Within r2SCAN+rVV10//rev-vdW-DF2, the surface reaction HI* + O* → OH* + I* on the Al-terminated Ni$_2$Al$_3$(10$\bar{1}$1) surface (remark: not checked against measurements) is found to have a ΔE$_{rxn}$ (species adsorbed separately) of -1.63 eV.
Zn(C$_2$H$_5$)$_2$Cl(a) → Zn(C$_2$H$_5$)$_2$(a) + Cl(a) on the W(110) facet was studied in harmonic transition-state theory on optB88-vdW//rev-vdW-DF2 (remark: the same calculation in rev-vdW-DF2 missed its lab check on barriers; a bond is so stretched that an adsorbate may be little more than its pieces; no saddle, as the path falls straight to the products), where its decadic logarithm of the forward rate coefficient in s⁻¹ at 200 °C equals 13.0, its decadic logarithm of the forward rate coefficient in s⁻¹ at 300 °C equals 12.9 and its decadic logarithm of the forward rate coefficient in s⁻¹ at 400 °C equals 12.8.
(CH3)2NNH2(ads) → CH3N(CH2)NH2(ads) + H(ads) on Ru(0001) at an O precoverage of 9.8 nm⁻² (slab cell with a surface area of 1.02 nm²) was studied in r2SCAN+rVV10//rev-vdW-DF2 (remark: the same calculation in rev-vdW-DF2 missed its lab check on clean surfaces' barriers; any barrier to entering the layer is left out), where its transition-state energy relative to the gas-phase reactant equals -1.13 eV.
the gas-phase formation of Ti(CH$_3$)$_2$F$_2$ and Al(CH$_3$)$_2$F from Ti(CH$_3$)F$_3$ and Al(CH$_3$)$_3$ via ligand exchange was studied in CCSD(T)//ωB97X-D3(BJ) (remark: not checked against measurements), where its enthalpy change from reactants to products at 298 K equals 0.4 kJ/mol.
Within r2SCAN-D4//ωB97X-D3(BJ), the gas-phase dissociative electron attachment e⁻ + YCl2(OSiMe3) → YCl(OSiMe3) + Cl⁻ (remark: not checked against measurements) is found to have a thermodynamic energy threshold E$_{thr}$ at 0 K of 1.71 eV.
An O atom (bonded to 4 In at 2.07 to 2.37 Å) in In-Ga-Zn oxide (amorphous, 4:1:1 metal atomic ratio) (defect-free, quenched sample 7) was studied in HSE06 on r2SCAN geometries (remark: such values missed their lab check; a learned potential made the glass), where its ¹⁷O C_Q equals 3.19 MHz.
An O atom (bonded to 1 In and 3 Zn; 3.06 Å from the defect) at an O vacancy (charge +2; the missing O was bonded to 2 In and 2 Zn; nearest metals Zn at 2.3 Å, Zn at 2.3 Å, In at 2.7 Å, In at 3.0 Å and Zn at 3.0 Å) in amorphous In-Zn mixed oxide with a molar In-to-Zn ratio of 1:2 was studied in r2SCAN meta-GGA (remark: not checked against measurements; a learned potential made the glass; without the cell's charged background, about 0.2 eV higher per unit of positive charge; with the core hole its sign may differ), where its initial-state O 1s core-level binding energy shift relative to the O average in the defect-free film equals -0.07 eV and its initial-state contribution to the O 1s binding energy shift, referenced to the same atom with no defect present equals 0.04 eV.
Si-Ge bond breaking by F⁻(aq) in SiGe modeled as a Si(GeH$_3$)(OH)$_2$-GeH$_3$ cluster (6 further explicit waters, etchant at 1 mol/L, associative path) was studied in LC-ωPBE-D3(BJ)/SMD//B3LYP-D4 (remark: this method missed its lab check; the change with temperature is unreliable; ωB97M-V's barriers for Ge and SiGe are far above those from measured etch rates), where its log10 of the Eyring rate constant per bond (s⁻¹) at 80 °C and 1 M etchant equals 4.4.
Within PBEsol on r2SCAN geometries, W migration by the vacancy mechanism in TiSi2 in Cmcm (on Ti's site, paired with a vacancy of Ti, axes a < c < b) (remark: the same calculation in r2SCAN missed its lab check; an upper bound) is found to have a Q at fixed vacancy concentration of 5.36 eV.
Within B2GP-PLYP-D3(BJ)//ωB97X-D3(BJ), the gas-phase ion-pair formation e⁻ + Ru(vtms)(CO)4 → Ru(vtms)(CO)3⁻ (rearranged) + CO⁺ + e⁻ (vtms: vinyltrimethylsilane) (remark: not checked against measurements) is found to have a thermodynamic energy threshold E$_{thr}$ at 0 K of 13.52 eV.
a near-interface V_Ga for SiO$_2$ on polar-face Al$_{0.25}$Ga$_{0.75}$N (0.8 Å into the Al0.25Ga0.75N from interface 1, the metal face, (0001), of Al0.25Ga0.75N against SiO2, at a site bonded to 3 N + 1 O) was studied in r2SCAN meta-GGA (remark: one site in one model; includes a wider rearrangement of the stack; the same calculation in HSE06 missed its lab check), where its defect transition level (+2/+1) above E$_V$ of Al$_{0.25}$Ga$_{0.75}$N equals 1.38 eV and its defect transition level (+1/-2) above E$_V$ of Al$_{0.25}$Ga$_{0.75}$N equals 1.54 eV.
a V_O in a stack of (010) m-HfO$_2$ between Mo(110) electrodes (4.1 Å from the electrode's outer plane at interface 2, in the monoclinic HfO2, at a site bonded to 4 Hf, 9.4×10¹³ per cm²) was studied in LAK (remark: one site in one model; only metastable here; only its sign was checked against measurements), where its ΔΦ$_e$, positive for increasing effective work function equals 0.04 eV.